DFT results

At the PBEsol+D3(BJ) level, orthorhombic ordered Cs0.5Rb0.5SrCl3 (Cmmm) shows a θ_D from elastic constants of 187.2 K.